Simulation summary

At the r²SCAN+rVV10 level, SbNOF6 [P-1] (no spin) shows a formation energy per atom of -1.93 eV/atom.
At the r²SCAN level, Bi3SbAs2 [Cm] shows a formation energy per atom of 0.01 eV/atom.